Computed values

1. AlSc (space group No. 221), suspended 0.47 nm diameter [100]-oriented nanowire, 3-atom Al2Sc repeat unit: r²SCAN share of the bulk's bonds lost in the ideal cut (bonds of up to 3.51 Å) 62 %, share of undercoordinated atoms in the ideal cut 100 %
2. IrAl3 (space group No. 194), suspended 0.46 nm diameter [10-10]-oriented nanowire, 8-atom Al6Ir2 repeat unit: r²SCAN share of the bulk's bonds lost in the ideal cut (bonds of up to 3.06 Å) 48 %, share of undercoordinated atoms in the ideal cut 100 %
3. nickel monosilicide (NiSi) (space group No. 62), suspended 1.51 nm diameter [001]-oriented nanowire, 84-atom Ni42Si42 repeat unit: r²SCAN share of the bulk's bonds lost in the ideal cut (bonds of up to 2.72 Å) 16 %, share of undercoordinated atoms in the ideal cut 46 %
4. diplatinum silicide (Pt2Si) (space group No. 139), suspended 0.65 nm diameter [110]-oriented nanowire, 12-atom Pt8Si4 repeat unit: r²SCAN share of the bulk's bonds lost in the ideal cut (bonds of up to 2.97 Å) 33 %, share of undercoordinated atoms in the ideal cut 92 %
5. titanium disilicide (TiSi2) (space group No. 70), suspended 1.57 nm diameter [100]-oriented nanowire, a < b < c setting, 66 atoms per wire unit cell, composition Ti22Si44: r²SCAN share of the bulk's bonds lost in the ideal cut (bonds of up to 3.06 Å) 16 %, share of undercoordinated atoms in the ideal cut 50 %
6. niobium phosphide (NbP) (space group No. 109), suspended 1.71 nm diameter [100]-oriented nanowire, 48-atom Nb24P24 repeat unit: r²SCAN share of the bulk's bonds lost in the ideal cut (bonds of up to 3.06 Å) 13 %, share of undercoordinated atoms in the ideal cut 42 %
7. molybdenum phosphide (MoP) (space group No. 187), suspended 2.05 nm diameter [0001]-oriented nanowire, 73-atom Mo37P36 repeat unit: r²SCAN share of the bulk's bonds lost in the ideal cut (bonds of up to 2.94 Å) 10 %, share of undercoordinated atoms in the ideal cut 29 %